crystal & space group & theory & remark & formation energy [eV per atom] \\
\hline
SrAgZn & Imm2 & AM05 & doubtful: it includes the strain energy of another functional's geometry & -0.21 \\
ScAl2N3 & I-4m2 & WC & - & -1.67 \\